Computed values

With r2SCAN with a full core hole, we obtain for the O atom (of those within 4 Å) whose 1s level changes most at an O vacancy (charge +2) in amorphous InGaZnO4 (a-InGaZnO4) (remark: such values missed their lab check; a learned potential made the glass; some sites include a lasting rearrangement of the glass) a shift of the onset of the O K-edge absorption (relative to the same atom without the defect, mean over the 6 sites where it's bonded to 1 In, 1 Ga and 1 Zn) of -0.18 eV, a shift of the onset of the O K-edge absorption (relative to the same atom without the defect, mean over the 9 sites where it's bonded to 1 In, 1 Ga and 2 Zn) of 0.11 eV, a shift of the onset of the O K-edge absorption (relative to the same atom without the defect, mean over the 3 sites where it's bonded to 1 In and 2 Zn) of -0.04 eV, a shift of the centroid of the O K-edge absorption (relative to the same atom without the defect, mean over 64 sites) of -0.10 eV, a shift of the centroid of the O K-edge absorption (relative to the same atom without the defect, lowest of 64 sites) of -0.75 eV and a shift of the centroid of the O K-edge absorption (relative to the same atom without the defect, highest of 64 sites) of 0.60 eV.